DFT results

GGA-PBEsol predicts that Nb2Al3Pt3 (Pmmm) ((1,1) superlattice) has a volume per atom of 15 A^3/atom. r²SCAN gives wurtzite AlN (P63mc) a c44 of 124.4 GPa, a Voigt-Reuss-Hill Poisson ratio ν_VRH of 0.237, a Vickers hardness (empirical model) of 20.22 GPa, a longitudinal wave speed c_L in a polycrystal of 10.89 km s⁻¹, an aggregate shear-wave velocity V_S of 6.393 km s⁻¹ and a Debye temperature from elastic wave velocities of 967.1 K. Experiment gives it a C44 of 125 GPa (wurtzite, 298 K), a Poisson's ratio of 0.24 (ceramic), a Vickers hardness of 12 GPa (wurtzite, ceramic, 298 K), a longitudinal speed of sound of 10400 m/s (single crystal, thickness extensional mode), a transverse speed of sound of 6333 m/s (wurtzite) and a Debye temperature of 962 K (wurtzite, for T < 300 K). r²SCAN predicts that HfRu2Cu (P4/mmm) has an E_form of -0.2 eV atom⁻¹. r²SCAN predicts that LiIrNiGa (F-43m) has a cell parameter a of 5.791 Å, a calculated density of 11.20 g/cm³, an average distance from each atom to its closest neighbor of 2.508 Å and a mean separation ⟨d⟩ between iridium and its 8 closest neighbors of 2.508 Å. PET-OMAD-S (machine-learned potential) gives PtCu3 (R-3m) a volume per atom of 13 A^3/atom. LAK gives Zr8Rh2FeNi (P422) ((1,1) superlattice) a density of states N(E) averaged over approximately E_F ± 0.4 eV of 1.102 states/eV per atom. MS0 gives Fe2PtPdSi2 (P4mm) a magnetic moment of 0.6 Bohr magnetons per atom. r²SCAN predicts that Mo2BC2 (Imm2) has a volume per atom of 9 A^3/atom.